* TaNiTe2 in Pmna, neutral Ta interstitial, 32-atom cell: r2SCAN+rVV10 density of states N(E) averaged over approximately E<sub>F</sub> ± 0.4 eV 0.427 states/eV per atom
* V<sub>5</sub>S<sub>4</sub> in No. 87: DFT-PBEsol density of states N(E) averaged over approximately E<sub>F</sub> ± 0.4 eV 0.618 states/eV per atom
* ZrNi<sub>3</sub>Ge<sub>2</sub>Si<sub>2</sub> in No. 6: r2SCAN+SOC density of states N(E) averaged over approximately E<sub>F</sub> ± 0.4 eV 0.383 states/eV per atom
* La<sub>2</sub>Pd<sub>4</sub>Ga<sub>3</sub>Si in No. 21, neutral Si<sub>Ga</sub> defect (4-fold site), periodic cell with 30 atoms: DFT-HSE06 density of states N(E) averaged over approximately E<sub>F</sub> ± 0.4 eV 0.459 states/eV per atom
* Ta2PdS6 in C2/m, Se substituting for S (site 2 of 3), 1 in 18: r2SCAN+D3(BJ) density of states N(E) averaged over approximately E<sub>F</sub> ± 0.4 eV 0.097 states/eV per atom
* Y<sub>6</sub>BS<sub>5</sub> in No. 12, neutral V<sub>S</sub> defect (site 2 of 3), periodic cell with 36 atoms: r2SCAN+SOC density of states N(E) averaged over approximately E<sub>F</sub> ± 0.4 eV 0.331 states/eV per atom
* Pt<sub>2</sub>PdGe in No. 69, Si<sub>Ge</sub> defect, sublattice concentration 1/8: DFT-PBEsol density of states N(E) averaged over approximately E<sub>F</sub> ± 0.4 eV 0.350 states/eV per atom
* Ca3La3Pd4 in C2, Pt substituting for Pd (site 1 of 3), 1 in 12: DFT-r2SCAN density of states N(E) averaged over approximately E<sub>F</sub> ± 0.4 eV 0.722 states/eV per atom
* YRuZn2 in I4/mmm, neutral Y-on-Zn antisite, 32-atom cell: WC density of states N(E) averaged over approximately E<sub>F</sub> ± 0.4 eV 0.412 states/eV per atom
* PdCu3N in Pm-3m: r2SCAN+SOC density of states N(E) averaged over approximately E<sub>F</sub> ± 0.4 eV 0.111 states/eV per atom
* L12 MnNi3 in Pm-3m: TM density of states N(E) averaged over approximately E<sub>F</sub> ± 0.4 eV 0.895 states/eV per atom, spin polarization near the Fermi level 1.15 %, maximum spin magnetic moment on a single atom 3.352 μB; vs lab value: ordered moment 3.2 μB (for Mn, ordered alloy)
* Rh<sub>12</sub>CoNi<sub>3</sub> in No. 123: OFR2 density of states N(E) averaged over approximately E<sub>F</sub> ± 0.4 eV 1.370 states/eV per atom, spin polarization near the Fermi level -7.96 %, maximum spin magnetic moment on a single atom 1.934 μB